Calculated properties

Q: What does optB88-vdW give for Ta3MoC4 (Pm-3m)?
A: The V/N is 11.1 A^3/atom.

Q: What does LDA (VWN) give for ReO3-type FeF3 (Pm-3m) (↑↓↑↓ spin order)?
A: The magnetic moment per atom is 0.00 Bohr magnetons per atom.

Q: What does PBE0 give for Pb2ZrTiO6 (Pmm2) (+1.5% biaxial strain in the (001) plane)?
A: The calculated smallest valence-to-conduction band gap at the same k-point is 4.344 eV.

Task: estimate the r2SCAN result for Sb4SSe5 (C2/m) (biaxial ε∥ = -3.6%, (001) plane).
Answer: calculated bandgap 0.00 eV

Task: estimate the PET-OMat-S (machine-learned potential) result for the Rh-Zn-Ni-Bi compound Rh2ZnNiBi8 (I4/mmm).
Answer: formation energy from the elements -0.04 eV per atom

Q: What does sX-LDA give for the iron titanium silicide Fe4TiSi3 (P4/mmm)?
A: The calculated smallest valence-to-conduction band gap at the same k-point is 0.626 eV.

Task: estimate the LDA result for the Ti-V-Fe compound Ti2V3Fe (R-3m).
Answer: mean density of states in a window of roughly ±0.2 eV centred on EF 0.829 states/eV per atom

Task: estimate the HSE06 result for the strontium calcium nickel sulfide Sr3Ca5Ni2S12 (R32).
Answer: calculated bandgap 1.06 eV

Task: estimate the TASK result for Al3Ga4NAs6 (R3m).
Answer: direction-averaged hole mass mh (harmonic mean) 0.235 m_e

Task: estimate the BEEF-vdW result for the tin platinum selenide Sn2PtSe6 (P-3m1).
Answer: V/N 27.7 A^3/atom

Q: What does PBEsol give for beta-PbO2 (P42/mnm) (-0.5% biaxial strain in the (110) plane)?
A: The strain energy Es is 0.861 meV per atom and the direction-averaged in-plane stress σip (positive for tension) is -1.861 GPa.

Q: What does PET-OMat-S (machine-learned potential) give for AgAl2S4 (P-42m) (+0.5% biaxial strain in the (001) plane)?
A: The strain energy Es is 0.254 meV per atom and the direction-averaged in-plane stress σip (positive for tension) is 0.361 GPa.

Task: estimate the PBEsol result for the calcium iridium aluminum oxide Ca2IrAlO6 (C2/m) (in the Ca2IrGaO6 lattice).
Answer: mean density of states in a window of roughly ±0.2 eV centred on EF 0.569 states/eV per atom, spin polarization around the Fermi energy -14.11 % and maximum atom-resolved spin moment 0.580 μB

Task: estimate the HSE03 result for LaGaO3 (Imma).
Answer: calculated smallest valence-to-conduction band gap at the same k-point 5.029 eV
In experiments on LaGaO3 (orthorhombic perovskite, Pnma), the band gap is 4.4 eV.

Task: estimate the r2SCAN result for Mg2HfTiIr2Zn2 (P-4m2).
Answer: density 10.38 g/cm3, average nearest-neighbor distance ⟨dNN⟩ 2.710 Å, a 4.465 Å, lattice parameter c 6.344 Å and mean bond length between the Hf site and its 8 nearest neighbours 2.788 Å

Task: estimate the PET-MAD-S 1.6 (machine-learned potential) result for the tungsten tin carbide WSn4C5 (P3m1).
Answer: V/N 15.4 A^3/atom